Relaxed structures from a DFT study of one impact of a neutral 75 eV Ar atom on bare Cu(111); incident along the normal, aimed at a point 0.1 Å from the highest Cu atom, on a line that passes 0.10 Å from Cu at the top and 1.36 Å from Cu 2.1 Å below the top

They can include metastable forms, forms that only their symmetry keeps from distorting, and reference structures, such as a clean host or a free molecule. Many lattices were held, and may come from another functional. Learned potentials proposed many of the starting structures, and made any amorphous part.

A slab after an impact (155 Cu atoms), relaxed in r2SCAN with the first 31 atoms held:
155
Lattice="13.0813 5.035 0 -10.9011 8.8113 0 0 0 22.2" pbc="T T F"
Cu 0.727 1.259 2
Cu -1.453 2.518 2
Cu 2.907 2.518 2
Cu -3.634 3.776 2
Cu 0.727 3.776 2
Cu 5.087 3.776 2
Cu 9.448 3.776 2
Cu -5.814 5.035 2
Cu -1.454 5.035 2
Cu 2.907 5.035 2
Cu 7.267 5.035 2
Cu 11.628 5.035 2
Cu -3.634 6.294 2
Cu 0.727 6.294 2
Cu 5.087 6.294 2
Cu 9.448 6.294 2
Cu -5.814 7.552 2
Cu -1.454 7.552 2
Cu 2.907 7.552 2
Cu 7.267 7.553 2
Cu -7.994 8.811 2
Cu -3.634 8.811 2
Cu 0.727 8.811 2
Cu 5.087 8.811 2
Cu -5.814 10.07 2
Cu -1.453 10.07 2
Cu 2.907 10.07 2
Cu -3.634 11.329 2
Cu 0.727 11.329 2
Cu 5.087 11.329 2
Cu 2.907 12.587 2
Cu -0.728 1.259 4.088
Cu -2.908 2.515 4.082
Cu 1.453 2.515 4.084
Cu 5.825 2.519 4.082
Cu -0.722 3.781 4.081
Cu 3.639 3.772 4.08
Cu 7.992 3.783 4.086
Cu -2.902 5.029 4.079
Cu 1.462 5.033 4.078
Cu 5.809 5.031 4.079
Cu 10.18 5.034 4.088
Cu -5.078 6.3 4.08
Cu -0.731 6.296 4.079
Cu 3.635 6.299 4.079
Cu 7.996 6.296 4.079
Cu -7.263 7.545 4.081
Cu 1.45 7.545 4.078
Cu 5.82 7.549 4.08
Cu -2.904 7.555 4.083
Cu -9.443 8.813 4.082
Cu -5.093 8.813 4.08
Cu -0.725 8.818 4.089
Cu 3.629 8.81 4.078
Cu 7.991 8.818 4.082
Cu -7.265 10.072 4.08
Cu -2.904 10.064 4.085
Cu 1.448 10.068 4.088
Cu 5.812 10.067 4.075
Cu -0.733 11.331 4.088
Cu 3.63 11.33 4.081
Cu 1.454 12.582 4.086
Cu 2.182 1.256 6.159
Cu 0.003 2.516 6.17
Cu 4.359 2.514 6.154
Cu -2.178 3.773 6.157
Cu 2.185 3.782 6.159
Cu 6.542 3.772 6.151
Cu -4.351 5.037 6.153
Cu 0.003 5.029 6.155
Cu 4.373 5.031 6.158
Cu 8.72 5.034 6.161
Cu -6.54 6.293 6.153
Cu -2.171 6.301 6.153
Cu 2.181 6.291 6.154
Cu 6.541 6.296 6.155
Cu 10.91 6.295 6.179
Cu -8.72 7.543 6.154
Cu 4.361 7.54 6.162
Cu 8.728 7.547 6.159
Cu -4.353 7.55 6.163
Cu 0.001 7.553 6.156
Cu -10.896 8.809 6.169
Cu -6.533 8.813 6.156
Cu -2.185 8.82 6.179
Cu 2.179 8.812 6.156
Cu 6.547 8.813 6.154
Cu -4.359 10.07 6.157
Cu -0.008 10.07 6.182
Cu 4.367 10.059 6.151
Cu -2.174 11.331 6.163
Cu 2.177 11.323 6.165
Cu 0.003 12.592 6.171
Cu 2.923 2.512 8.237
Cu -3.621 3.781 8.228
Cu 0.728 3.769 8.239
Cu 5.098 3.77 8.237
Cu 9.464 3.773 8.248
Cu -5.801 5.024 8.227
Cu -1.448 5.036 8.227
Cu 2.911 5.024 8.236
Cu 7.276 5.026 8.231
Cu -3.632 6.299 8.233
Cu 0.734 6.3 8.228
Cu 9.465 6.286 8.247
Cu -5.812 7.545 8.232
Cu 2.921 7.539 8.231
Cu 7.271 7.539 8.233
Cu -1.45 7.551 8.239
Cu -7.994 8.804 8.227
Cu 0.717 8.81 8.241
Cu 5.093 8.802 8.23
Cu 2.908 10.048 8.233
Cu -5.808 10.061 8.239
Cu -3.638 11.327 8.229
Cu 5.096 11.31 8.224
Cu 2.919 12.575 8.237
Cu 0.723 1.257 8.271
Cu -1.438 2.502 8.285
Cu 11.665 5.047 8.282
Cu 5.108 6.257 8.263
Cu -3.624 8.826 8.271
Cu -1.466 10.09 8.3
Cu 0.732 11.324 8.251
Cu -2.907 2.526 10.288
Cu 1.459 2.515 10.289
Cu 5.782 2.478 10.305
Cu -0.717 3.802 10.291
Cu 3.641 3.757 10.323
Cu 8.062 3.772 10.285
Cu -2.899 5.034 10.306
Cu 1.469 5.031 10.309
Cu 10.214 5.033 10.295
Cu -5.077 6.291 10.307
Cu -0.727 6.3 10.309
Cu 3.65 6.275 10.312
Cu 8.014 6.284 10.316
Cu -7.257 7.529 10.307
Cu 1.46 7.537 10.308
Cu 5.833 7.533 10.309
Cu -2.902 7.561 10.316
Cu -9.434 8.789 10.289
Cu -5.092 8.798 10.322
Cu -0.719 8.817 10.333
Cu 3.651 8.785 10.308
Cu 7.999 8.809 10.306
Cu -7.283 10.038 10.31
Cu 1.481 10.047 10.333
Cu 5.825 10.049 10.304
Cu 3.653 11.306 10.307
Cu 1.485 12.553 10.292
Cu 5.846 4.995 10.399
Cu -2.918 10.099 10.415
Cu -0.682 11.33 10.381
Cu 6.738 3.498 12.168
